crystal  symmetry  case  functional  result
Fe2PtCo6  C2/m  -  DFT (PBEsol)  volume 11.2 Å³/atom
Ag2 Bi1 Pd5  C2/m, no. 12  neutral Pd on the Bi site, 32 atoms per supercell  HISS  density of states N(E) averaged over approximately E_F ± 0.4 eV 0.267 states/eV per atom